m-HfO2, C–Ca defect pair (C_O–Ca_Hf), q = 0, S = 1, 3-coordinate O site, mean O–Hf distance 2.08 Å, near-C1 symmetry by DD-PBE0 on HSE06 geometries => total net spin on carbon atoms 1.24 electrons, total net spin on calcium atoms 0.04 electrons, total net spin on hafnium atoms 0.21 electrons, total net spin on oxygen atoms 0.51 electrons
zinc-blende InP in F-43m, C on P's site next to C on P's site, charge +1, spin 1/2, about Cs symmetry by DD-PBE0 on HSE06 geometries (remark: this charge is never the stable one) => total net spin on carbon atoms 0.00 electrons, total net spin on indium atoms 0.59 electrons, total net spin on phosphorus atoms 0.41 electrons
cubic diamond (C), Li at a substitutional site (Li_C), S = 1/2 center, net charge -2, symmetry ~C3v by r²SCAN on HSE06 geometries => total net spin on carbon atoms 0.92 electrons, total net spin on lithium atoms 0.08 electrons
rutile SnO2, C on the O site (C_O), q = +3, S = 1/2, approximately C1 symmetry by PBEsol on HSE06 geometries (remark: this charge is never the stable one; a lower, rearranged state exists) => total net spin on carbon atoms 0.41 electrons, total net spin on oxygen atoms 0.44 electrons, total net spin on tin atoms 0.15 electrons
4H-SiC in P63mc, vanadium (V, which isn't a vacancy) on Si's site next to a vacancy of C, 4H polytype, charge -2, spin 1/2, on the hexagonal site of C and the quasi-cubic site of Si, about Cs symmetry by DD-PBE0 on HSE06 geometries => total net spin on carbon atoms -0.01 electrons, total net spin on silicon atoms -0.09 electrons, total net spin on vanadium atoms 1.10 electrons